DFT results

B3LYP-D4/C-PCM with no outer waters gives aqueous-phase [In(C6H6NO6)(H2O)3] (capped octahedral, singlet, ligand bound by 1 amine N and 3 carboxyl O; ligand, in any protonation state: nitrilotriacetate) an In-O(carboxy) bond length of 2.189 Å, an In–N(amine) bond length of 2.392 Å, a shortest In–OH2 bond length of 2.298 Å and a longest In–OH2 bond length of 2.303 Å. HSE06 ΔSCF on r2SCAN+rVV10 geometries gives an N atom (in a molecule with no bond to the surface; bonded to 2 C and Si; accepting an H bond from O) of intact adsorbed SiMe3(NMe2) on α-cristobalite SiO2(101) with 4.9 single silanols per nm² (coverage 0.61 per nm²) (remark: its lab check passed, but had no case like this) a N 1s BE (vs. E_vac of the adsorbate-free surface, one-point calibration to experiment) of 404.39 eV. r2SCAN molecular dynamics predicts that a knocked-on silicon atom in silicon (Si) [Fd-3m, no. 227] (144-atom simulation box at 0 K, one trajectory at recoil energy 15.7 eV, 4 bonded Si neighbours, knock-on along [-1 -0.32 -0.49] at 54° to the direction towards one of them, Si atom 4.5 Å forward along the recoil axis and 0.6 Å off it) has a PKA kinetic energy at t = 38.01 fs of 2.34 eV, a PKA kinetic energy at t = 56.5 fs of 1.31 eV and a PKA kinetic energy at t = 83.99 fs of 0.36 eV. r2SCAN+rVV10 predicts that the reaction O-H* + O-Sn(NMe2)3* → (O)2Sn(NMe2)2* + HNMe2 (later ligand exchange; following O-H* + Sn(NMe2)4 → O-Sn(NMe2)3* + HNMe2; the grafted Sn is bonded to one O of the surface) on hydroxylated bixbyite In2O3(111), with 3.4 bridging OH per nm² (1.78 nm² cell) (remark: the saddle covers only a later part of the step) has a Bader net atomic charge on the reacting In atom, transition state of 1.93 e, a Bader net atomic charge on the reacting O atom, transition state of -1.28 e, a Bader net atomic charge on the reacting H atom, transition state of 0.41 e, a Bader net atomic charge on the reacting Sn atom, transition state of 2.26 e and a Bader net atomic charge on the reacting N atom, transition state of -1.10 e. transition-state theory on rev-vdW-DF2//r2SCAN+rVV10 predicts that isopropoxodimethylaluminium adsorbed on bare tungsten(110) (1.13 nm² supercell, gas pressure 10 Pa) (remark: this method missed its lab check on desorption) has a log10 of the equilibrium site occupancy (fraction of sites) by the intact molecule at 250 °C, neglecting reactions of 0.0. r2SCAN + T-matrix and Boltzmann transport predicts that a B-on-Zn substitution in wurtzite zinc oxide (direction-averaged, q = +1, n_def = 1e20 cm⁻³, carrier-phonon scattering not included) (remark: this method missed its lab check on dopants that give free carriers; the defect's scattering is probably a little low) has a phonon thermal conductivity at 200 K of 53.4 W/mK, a phonon thermal conductivity at 400 K of 26.3 W/mK and a phonon thermal conductivity at 600 K of 16.9 W/mK. HSE06 on r2SCAN geometries gives an extra Ru atom in OSG (SiCOH) with a CH3:Si ratio of 1:3 (charge state +1, EF at midgap, averaged over the lowest-energy site of each cell) (remark: not checked against measurements; the glass is a bond-switching model) a dissolution energy with respect to a free Ru atom of -1.25 eV. r2SCAN gives gadolinium- and scandium-doped Pca2_1 HfO2 with the two dopants on 3.12% and 3.12% of the cation sites respectively and 1.56% of the O sites vacant for charge compensation (stress-free, single Hf30GdScO63 special quasirandom structure, lowest-barrier path found without constraints for polarization reversal in 32 formula units) (remark: not checked against measurements) a ferroelectric switching barrier of 53.2 meV per formula unit. r2SCAN predicts that an O atom (bonded to 1 In, 2 Ga and 1 Zn; 3.80 Å from the defect) at interstitial H (charge -1; as a hydroxyl; nearest metals Zn at 2.3 Å, Ga at 2.5 Å, In at 2.5 Å, Zn at 2.7 Å and Ga at 2.8 Å) in non-crystalline In–Ga–Zn oxide with [In]:[Ga]:[Zn] = 4:1:1 (remark: not checked against measurements; a learned potential made the glass; it may ionize in a larger cell; metals trap two of the electrons, and in HSE06 such forms are almost never as stable as charge +1; without the cell's charged background, about 0.2 eV higher per unit of positive charge; with the core hole its sign may differ) has an initial-state contribution to the O 1s binding energy shift from the average over O atoms in the defect-free film of 0.19 eV and an initial-state oxygen 1s core-electron binding energy minus that of the same atom without the defect of -0.28 eV. LDA gives zinc- and silicon-codoped wurtzite Al0.75Sc0.25N, with 8.33% and 8.33% of cation sites occupied, respectively (fully relaxed, single Al28Sc12Si4Zn4N48 SQS, single domain) (remark: the same calculation in r2SCAN+rVV10 missed its lab check) a d33 piezoelectric coefficient of 16.9 pm/V, a d31 piezoelectric coefficient of -6.4 pm/V, a d15 piezoelectric coefficient of -3.4 pm/V and a piezoelectric strain coefficient d33,f of a laterally clamped film, along c of 9.83 pm/V. r2SCAN+rVV10 gives the band of the skeletal bend at Mo bonded to five C and N (mixed with the skeletal bend at C bonded to Mo and O; 2 modes per cell) at the reacting site after the step Mo(CO)6 → Mo(CO)5* + CO on β-Si3N4(0001) with 6.0 NH2/nm² and 6.0 NH/nm² (supercell cross-section 1.5 nm²) (remark: not checked against measurements; the product may have lower forms) an infrared band strength per cell for out-of-plane polarisation of 35 km/mol. r2SCAN+rVV10 gives the etch step *MoF + *F → MoF2(g) (the Mo is an adatom, and takes F from the terrace) on F-covered Mo(110) (3.6 F atoms per nm² on the terrace) (1.12 nm^2 surface supercell) (remark: the open-shell product is less sure) a ΔZPE of reaction with the products at infinite separation of -0.05 eV. rev-vdW-DF2 gives substitutional NH at the Se site in a freestanding InSe monolayer (remark: a lower bound, as the guest's own compounds aren't counted; not checked against measurements) a neutral formation energy, In-rich, with N from N2 gas and H from H2 gas of -0.20 eV and a neutral formation energy, Se-rich, with N from N2 gas and H from H2 gas of 0.69 eV. B2GP-PLYP-D3(BJ)//ωB97X-D3(BJ) gives the gas-phase dissociative electron attachment e⁻ + Hdmap → (CH3)2NCH2CHCH3 + OH⁻ (parent molecule: 1-dimethylamino-2-propanol) (remark: not checked against measurements) a thermochemical onset at 0 K of 2.29 eV. r2SCAN + defect scattering theory gives a Mn-on-Al substitution in copper dialuminide (CuAl2) [I4/mcm, no. 140] (remark: not checked against measurements; the functionals differ widely) a Tr(Δρ0)/(3c) (c → 0) of 5.22 μΩ cm per at.%, a dρ_0,a/dc (c → 0) of 5.51 μΩ cm per at.% and a Δρ0,c per at.% in the dilute limit of 4.66 μΩ cm per at.%. ωB97X-D3(BJ) predicts that the pre-reaction complex of the gas-phase insertion SiHCl3 + SiH2 → SiH3SiCl3 (spin multiplicity 1) has a length of the Si–H bond that is cleaved in the reaction of 1.46 Å, a Mayer bond order for the silicon–hydrogen bond that undergoes cleavage in the reaction of 0.95, a Si–Si distance (bond formed in the reaction) of 3.45 Å, a Mayer bond index for the Si-Si bond formed by the reaction of 0.07, a separation of the silicon and hydrogen atoms between which the reaction forms a bond of 3.34 Å and a Mayer bond order of the Si–H bond formed in the reaction of 0.00. rev-vdW-DF2 on r2SCAN+rVV10 geometries predicts that Ir single atom on pristine 2D hexagonal bilayer SiO2, free-standing (remark: not checked against measurements; the top is a crossing of two electronic states; a trap on the path costs more to leave; assumes that the spin changes freely) has an activation energy for penetration of the sheet from the site where it lands of 0.27 eV. r2SCAN+rVV10 predicts that AlMe2Cl adsorbed on AlN(10-10), with one NH2 on each top Al and one H on each top N (molecular adsorption, coverage 1.08 nm⁻²) has a minimum Al-N distance between adsorbate Al and surface N of 1.97 Å, a shortest H-bond distance r(H···Cl), surface N-H donor of 2.35 Å, a largest-magnitude change in Al-Cl bond length on adsorption (signed) of 0.110 Å and a largest-magnitude change in Al-C bond length on adsorption (signed) of 0.036 Å. ωB97X-D3(BJ) predicts that gaseous AlMe2(NiPr2)⁻ (doublet, anion of: (diisopropylamido)dimethylaluminium) (remark: the ion is at best metastable) has a centre-to-ligand Al–C distance of 2.010 Å, a distance between Al and N of 1.865 Å, a C–Al–C angle of 110 deg, a narrowest C–Al–N angle of 109 deg and a max. bond angle C-Al-N of 113 deg. r2SCAN ΔSCF on r2SCAN+rVV10 geometries gives a Si atom (in H2ISi; bonded to 2 H and I, and to Ge of the surface) of reacted SiH2I2 (split into H2ISi (on Ge and Si) and I (on Si)) on bare Si0.5Ge0.5(100) in the p(2×2) buckled-dimer reconstruction (0.82 nm⁻² coverage) (remark: its lab check passed, but had no case like this; one random arrangement of the alloy; other products may be lower; less sure, as electrons probably drifted into a level that the hole pulls down) a Si 2p3/2 BE (vs. E_vac of the adsorbate-free surface, one-point calibration to experiment) of 105.87 eV, a Si 2p3/2 binding energy shift relative to the substrate peak of 1.66 eV and a final-state (screening) contribution to the Si 2p3/2 binding energy shift from the substrate line of 0.58 eV. HSE06 predicts that F in an interstitial position in magnesium aluminate spinel [Fd-3m, no. 227] (remark: a lower state may be missing; a further charge may be stable; this method missed its lab check) has a minimum stable charge q_min of -1 e. ωB97M-V//ωB97X-D3(BJ) predicts that the gas-phase protolysis Ir(EtCp)(chd) + CH3OH → Ir(CH3O)(chd) + EtCpH (EtCpH: 1-ethylcyclopentadiene, chd: 1,3-cyclohexadiene) has an Eckart tunneling correction factor for the highest transition state at 100 °C of 1, an Eckart tunneling correction factor for the highest transition state at 200 °C of 1, an Eckart tunneling correction factor for the highest transition state at 300 °C of 1 and an Eckart tunneling correction factor for the highest transition state at 400 °C of 1. RPBE//rev-vdW-DF2 gives the reaction Ir(C2H4)2Cp(g) + 49/2 O3(g) → Ir(s) + 9 CO2(g) + 49/2 O2(g) + 13/2 H2O(g) (remark: this method missed its lab check, putting depositions too far uphill) an electronic energy change of the reaction, ΔE of -87.62 eV, a Gibbs free energy change at 200 °C for gaseous reactants and products each at 1 bar of -97.11 eV, a Gibbs free energy change at 300 °C for gaseous reactants and products each at 1 bar of -99.19 eV and a Gibbs free energy change at 400 °C for gaseous reactants and products each at 1 bar of -101.21 eV. B2GP-PLYP-D3(BJ)//ωB97X-D3(BJ) predicts that gaseous Rh(O2CH)⁻ (quartet, anion of: (formato)rhodium) (remark: the doublet is spin-contaminated, so the true gap may differ much; a ground state's spin is unsure) has a relative electronic energy of the doublet state (quartet = 0) of 0.15 eV.